compound, symmetry, system, method, remark, result, experiment
HfTi3CP3, R3m, under uniaxial strain of -3% in the [0001] direction, revPBE, -, volume 15 Å³/atom, -
HgCdPCl, Pmm2, -, r2SCAN+rVV10, doubtful, hole mass (harmonic mean over directions) 0.483 m_e, -
hexagonal gadolinium sesquioxide, P-3m1, -, PBE, -, calculated band gap 3.0 eV, "Gd2O3 (cubic, Ia-3): band gap 5.4 eV"
AlAuCl4, C2/m, external pressure of 1 GPa, PBE+D3(BJ), -, volume 22 Å³/atom, -
WMoN2, P3m1, -, LDA, -, volume 11 Å³/atom, -
Al4NiCoRu2, R-3m, -, PBEsol, -, formation energy -0.7 eV/atom, -
AgMo, Cmmm, -, PBEsol, -, density of states within about 0.2 eV of the Fermi level 0.654 states/eV per atom; mean Fermi velocity 5.909 10⁵ m/s; shear modulus (Hill average) 55.95 GPa; Young's modulus (Hill average) 153.3 GPa, -
AlB7P8, P-6m2, -, r2SCAN+rVV10, doubtful: the gap is so narrow that the bands may be crossed or inverted, calculated smallest direct gap 0.463 eV, -
HfZr3Se8, P1, -, PBE0@PBE, -, calculated smallest direct gap 2.345 eV, -
In4P2AsSb, Amm2, -, PBE, without LO-TO splitting, highest zone-center phonon 283 cm-1, -
Ga4Se3S, P3m1, P3m1 atomic arrangement with 0% mixed pairs, PBE+D3(BJ), -, volume 24 Å³/atom, -
Mo3WS8, Imm2, -1.5% biaxial strain parallel to (010), GFN1-xTB (tight binding), doubtful, electron effective mass 1.16 m_e, -
BiSbTe3, C2/m, -, LDA, -, volume 31 Å³/atom, -
WNbO5, I4mm, in the unit cell of TiWO5, vdW-DF, -, density of states within about 0.2 eV of the Fermi level 0.273 states/eV per atom, -
SnZnCs6S6, Cm, -, PBE, doubtful: it includes the strain energy of another functional's geometry, formation energy -1.0 eV/atom, -
MgNaAs, P4/nmm, -2.4% biaxial strain parallel to (001), PBE+D3(BJ), -, "energy relative to the unstrained cell 6.772 meV/atom; mean in-plane stress, positive in tension -2.175 GPa", -
CoTi, Pm-3m, +1.5% biaxial strain parallel to (001), LDA, -, density of states within about 0.2 eV of the Fermi level 1.305 states/eV per atom; mean Fermi velocity 3.200 10⁵ m/s; largest spin moment on one atom 0.001 μB, -
WMoO6, P4/nmm, P4/nmm order with 33% unlike pairs, r2SCAN, -, volume 14 Å³/atom, -
WTa2, P-3m1, -, EAM (force field), -, lowest optical phonon at the zone centre (negative if imaginary) 98.50 cm⁻¹, -
B11 CuTi, -, external pressure of 20 GPa, PBEsol, -, lattice constant a 2.962 Å; lattice constant c 5.654 Å; density 7.462 g/cm³; mean distance to the nearest neighbour 2.475 Å; shortest distance from Cu to its first shell of neighbours 2.436 Å; longest distance from Cu to its first shell of neighbours 2.636 Å, "CuTi (amorphous) at ambient pressure: density 6.25 g/cm³; CuTi (γ, tetragonal, P4/nmm) at ambient pressure: a = 3.13, c = 5.91 Å (X-ray powder diffraction)"
Pt2FeCuF12, P-1, -, MACE-MPA-0 (machine-learned potential), without LO-TO splitting, highest zone-center phonon 599 cm-1, -
B5AsSb4, R3m, -, PET-OMAD-S (machine-learned potential), -, lowest optical phonon at the zone centre (negative if imaginary) 59.51 cm⁻¹, -
HfNbTi2O8, P2, -, PBEsol, -, mean distance from the Nb site to its 6 nearest neighbours 1.994 Å, -
ZnSn3O4, Pm-3m, -, SevenNet-l3i5 (machine-learned potential), without LO-TO splitting, highest zone-center phonon 148 cm-1, -
CdLiF3, Pm-3m, -, BLYP, without LO-TO splitting, highest zone-center phonon 432 cm-1, -
1T-hafnium(IV) selenide, P-3m1, -3% biaxial strain parallel to (0001), PBE+D3(BJ), -, lowest optical phonon at the zone centre (negative if imaginary) 111.6 cm⁻¹, -
AgAl, P-3m1, -, rev-vdW-DF2, -, density of states within about 0.2 eV of the Fermi level 0.315 states/eV per atom, -
ZnHgCd2S4, P3m1, -, PBE+D3(BJ), -, hole mass (harmonic mean over directions) 0.266 m_e, -
Al3B5N4P4, Cm, -3% uniaxial strain along [100], PBE+D3(BJ), -, longest distance from Al to its first shell of neighbours 2.389 Å; mean transverse strain 0.524 %, -
GaInSe3, P63/mmc, in the unit cell of InGaS3, r2SCAN, doubtful, density of states within about 0.2 eV of the Fermi level 0.010 states/eV per atom, -
NbMo2, P-3m1, +2.4% biaxial strain in the (0001) plane, PBEsol+SOC, -, density of states within about 0.2 eV of the Fermi level 0.574 states/eV per atom, -
InCaLiF6, P-31c, -, PET-MAD-S 1.6 (machine-learned potential), -, lowest optical phonon at the zone centre (negative if imaginary) 83.96 cm⁻¹, -